Computed values

Crystal & Symmetry & System & Functional & Remark & Result \\
\hline
Nb6InSb & Pm-3 & (312) surface & DFT-r2SCAN & - & surface energy 2.09 J/m^2 \\
TiFe5Si4 & R-3m & - & DFT-r2SCAN & - & net magnetization 0.00 Bohr magnetons per atom \\
hexagonal Ta$_3$C$_2$N & P6$_3$/mmc, No. 194 & - & DFT-r2SCAN & - & G-modulus 228 GPa; elastic modulus (E) 560 GPa \\
PbNd3Sn3TaO14 & C2/c & - & DFT-r2SCAN & 4f moments left out & net magnetization 0.00 Bohr magnetons per atom \\
hexagonal Be$_{13}$Pd$_2$Li$_3$ & P$\bar{6}$m2, No. 187 & (11$\bar{2}$0) face & DFT-r2SCAN & - & surface energy 1.79 J/m^2 \\
cubic CuMgP & F$\bar{4}$3m, No. 216 & - & DFT-r2SCAN & - & calculated energy gap 1.15 eV \\
BaPbTi2O6 & P3m1 & - & DFT-r2SCAN & - & net magnetization 0.00 Bohr magnetons per atom \\
RaSr2PbTe4 & Cmmm & temperature: 600, bands: hse06, doping: 21 & Boltzmann transport at a constant relaxation time (r2SCAN's bands fitted to HSE06's, with spin-orbit coupling) & - & Seebeck coefficient at 600 K and a hole concentration of 10²¹ cm⁻³ in the constant relaxation time approximation 146 μV K⁻¹; m*$_{cond}$ (p = 10²¹ cm⁻³, T = 600 K) 1.45 m₀; hole complexity factor at 600 K and p = 10²¹ cm⁻³ 2.9; peak thermoelectric power factor (PF) for holes at 600 K with a constant relaxation time of 10 fs 43.3 μW/(cm K²); p-type PF_max (best axis, 600 K, τ = 10 fs) 45.5 μW/(cm K²); p-type power factor anisotropy at 600 K (best-axis peak over worst-axis value at the same doping) 1.1 \\